We ran r2SCAN meta-GGA on PtRhSi in F-43m (remark: metallic, and in good metals electrons carry most of the heat) and found that its electron thermal conductivity k_e at room temperature (WF law) is 220 W m⁻¹ K⁻¹, its ratio of bulk modulus to shear modulus is 2.73, its longitudinal sound velocity is 5.33 km s⁻¹, its transverse sound velocity is 2.65 km s⁻¹, its average sound velocity is 2.97 km s⁻¹, its Debye temperature θ_D is 360 K and its amorphous limit of the lattice thermal conductivity is 0.98 W m⁻¹ K⁻¹.

We ran r2SCAN meta-GGA on LaGaAl3 in I4mm (remark: metallic, and in good metals electrons carry most of the heat) and found that its electron thermal conductivity k_e at room temperature (WF law) is 35 W m⁻¹ K⁻¹, its ratio of bulk modulus to shear modulus is 2.20, its longitudinal sound velocity is 5.11 km s⁻¹, its transverse sound velocity is 2.72 km s⁻¹, its average sound velocity is 3.04 km s⁻¹, its Debye temperature θ_D is 330 K and its amorphous limit of the lattice thermal conductivity is 0.78 W m⁻¹ K⁻¹.

We ran r2SCAN meta-GGA on ordered BaMg2.5Zn2.5 in Pmmm (remark: metallic, and in good metals electrons carry most of the heat) and found that its electron thermal conductivity k_e at room temperature (WF law) is 27 W m⁻¹ K⁻¹, its ratio of bulk modulus to shear modulus is 1.75, its longitudinal sound velocity is 4.01 km s⁻¹, its transverse sound velocity is 2.28 km s⁻¹, its average sound velocity is 2.54 km s⁻¹, its Debye temperature θ_D is 262 K and its amorphous limit of the lattice thermal conductivity is 0.57 W m⁻¹ K⁻¹.

We ran r2SCAN meta-GGA on BaTl2 in P63/mmc (remark: metallic, and in good metals electrons carry most of the heat) and found that its electron thermal conductivity k_e at room temperature (WF law) is 19 W m⁻¹ K⁻¹, its ratio of bulk modulus to shear modulus is 1.53, its longitudinal sound velocity is 2.57 km s⁻¹, its transverse sound velocity is 1.52 km s⁻¹, its average sound velocity is 1.68 km s⁻¹, its Debye temperature θ_D is 153 K and its amorphous limit of the lattice thermal conductivity is 0.29 W m⁻¹ K⁻¹.

When Be5Hf in P6/mmm is calculated with r2SCAN meta-GGA (remark: metallic, and in good metals electrons carry most of the heat), the electron thermal conductivity k_e at room temperature (WF law) is 27 W m⁻¹ K⁻¹, the ratio of bulk modulus to shear modulus is 1.08, the longitudinal sound velocity is 7.00 km s⁻¹, the transverse sound velocity is 4.50 km s⁻¹, the average sound velocity is 4.95 km s⁻¹, the Debye temperature θ_D is 681 K and the amorphous limit of the lattice thermal conductivity is 1.9 W m⁻¹ K⁻¹.

When Ba3Pd4As4 in C2/m is calculated with r2SCAN meta-GGA (remark: metallic, and in good metals electrons carry most of the heat), the electronic thermal conductivity at room temperature from the Wiedemann–Franz law (PBEsol) is 6.3 W m⁻¹ K⁻¹, the ratio of bulk modulus to shear modulus is 2.51, the longitudinal sound velocity is 3.89 km s⁻¹, the transverse sound velocity is 1.98 km s⁻¹, the average sound velocity is 2.22 km s⁻¹, the Debye temperature θ_D is 231 K and the amorphous limit of the lattice thermal conductivity is 0.53 W m⁻¹ K⁻¹.

We ran r2SCAN meta-GGA on Cu3SiS4 in I-42m (remark: metallic, and in good metals electrons carry most of the heat) and found that its electron thermal conductivity k_e at room temperature (WF law) is 12 W m⁻¹ K⁻¹, its ratio of bulk modulus to shear modulus is 2.65, its longitudinal sound velocity is 5.73 km s⁻¹, its transverse sound velocity is 2.87 km s⁻¹, its average sound velocity is 3.22 km s⁻¹, its Debye temperature θ_D is 370 K and its amorphous limit of the lattice thermal conductivity is 0.95 W m⁻¹ K⁻¹.

When Al3AuCuNiZr3 in P-6 is calculated with r2SCAN meta-GGA (remark: metallic, and in good metals electrons carry most of the heat), the electron thermal conductivity k_e at room temperature (WF law) is 9.7 W m⁻¹ K⁻¹, the ratio of bulk modulus to shear modulus is 1.90, the longitudinal sound velocity is 5.74 km s⁻¹, the transverse sound velocity is 3.19 km s⁻¹, the average sound velocity is 3.55 km s⁻¹, the Debye temperature θ_D is 412 K and the amorphous limit of the lattice thermal conductivity is 1.0 W m⁻¹ K⁻¹.

We ran r2SCAN meta-GGA on Al2Zr3 in P4_2/mnm (remark: metallic, and in good metals electrons carry most of the heat) and found that its electron thermal conductivity k_e at room temperature (WF law) is 6.2 W m⁻¹ K⁻¹, its ratio of bulk modulus to shear modulus is 1.62, its longitudinal sound velocity is 6.17 km s⁻¹, its transverse sound velocity is 3.59 km s⁻¹, its average sound velocity is 3.99 km s⁻¹, its Debye temperature θ_D is 434 K and its amorphous limit of the lattice thermal conductivity is 0.99 W m⁻¹ K⁻¹.

When GaCuMgLa in F-43m is calculated with r2SCAN meta-GGA (remark: metallic, and in good metals electrons carry most of the heat), the electron thermal conductivity k_e at room temperature (WF law) is 25 W m⁻¹ K⁻¹, the ratio of bulk modulus to shear modulus is 2.26, the longitudinal sound velocity is 4.14 km s⁻¹, the transverse sound velocity is 2.19 km s⁻¹, the average sound velocity is 2.44 km s⁻¹, the Debye temperature θ_D is 262 K and the amorphous limit of the lattice thermal conductivity is 0.62 W m⁻¹ K⁻¹.

We ran r2SCAN meta-GGA on Pt3Gd in Pm-3m (remark: metallic, and in good metals electrons carry most of the heat) and found that its electronic thermal conductivity at room temperature from the Wiedemann–Franz law (PBEsol) is 52 W m⁻¹ K⁻¹, its ratio of bulk modulus to shear modulus is 2.55, its longitudinal sound velocity is 3.96 km s⁻¹, its transverse sound velocity is 2.01 km s⁻¹, its average sound velocity is 2.25 km s⁻¹, its Debye temperature θ_D is 258 K and its amorphous limit of the lattice thermal conductivity is 0.66 W m⁻¹ K⁻¹.

We ran r2SCAN meta-GGA on Ti6C5 in C2/m (remark: metallic, and in good metals electrons carry most of the heat) and found that its electron thermal conductivity k_e at room temperature (WF law) is 45 W m⁻¹ K⁻¹, its ratio of bulk modulus to shear modulus is 1.25, its longitudinal sound velocity is 9.71 km s⁻¹, its transverse sound velocity is 6.05 km s⁻¹, its average sound velocity is 6.66 km s⁻¹, its Debye temperature θ_D is 889 K and its amorphous limit of the lattice thermal conductivity is 2.4 W m⁻¹ K⁻¹.

We ran r2SCAN meta-GGA on AlNi2Si in P6_3/mmc (remark: metallic, and in good metals electrons carry most of the heat) and found that its electron thermal conductivity k_e at room temperature (WF law) is 130 W m⁻¹ K⁻¹, its ratio of bulk modulus to shear modulus is 1.88, its longitudinal sound velocity is 7.22 km s⁻¹, its transverse sound velocity is 4.03 km s⁻¹, its average sound velocity is 4.49 km s⁻¹, its Debye temperature θ_D is 584 K and its amorphous limit of the lattice thermal conductivity is 1.6 W m⁻¹ K⁻¹.

We ran r2SCAN meta-GGA on AuAgTi4 in P4/mmm (remark: metallic, and in good metals electrons carry most of the heat) and found that its electronic thermal conductivity at room temperature from the Wiedemann–Franz law (PBEsol) is 17 W m⁻¹ K⁻¹, its ratio of bulk modulus to shear modulus is 2.45, its longitudinal sound velocity is 5.05 km s⁻¹, its transverse sound velocity is 2.60 km s⁻¹, its average sound velocity is 2.91 km s⁻¹, its Debye temperature θ_D is 336 K and its amorphous limit of the lattice thermal conductivity is 0.86 W m⁻¹ K⁻¹.

We ran r2SCAN meta-GGA on Ag2CaSi2 in I4/mmm (remark: metallic, and in good metals electrons carry most of the heat) and found that its electron thermal conductivity k_e at room temperature (WF law) is 81 W m⁻¹ K⁻¹, its ratio of bulk modulus to shear modulus is 1.90, its longitudinal sound velocity is 5.14 km s⁻¹, its transverse sound velocity is 2.86 km s⁻¹, its average sound velocity is 3.18 km s⁻¹, its Debye temperature θ_D is 355 K and its amorphous limit of the lattice thermal conductivity is 0.85 W m⁻¹ K⁻¹.

When Sc3Pd2Zn in P4/mmm is calculated with r2SCAN meta-GGA (remark: metallic, and in good metals electrons carry most of the heat), the electron thermal conductivity k_e at room temperature (WF law) is 40 W m⁻¹ K⁻¹, the ratio of bulk modulus to shear modulus is 2.39, the longitudinal sound velocity is 5.09 km s⁻¹, the transverse sound velocity is 2.64 km s⁻¹, the average sound velocity is 2.96 km s⁻¹, the Debye temperature θ_D is 336 K and the amorphous limit of the lattice thermal conductivity is 0.84 W m⁻¹ K⁻¹.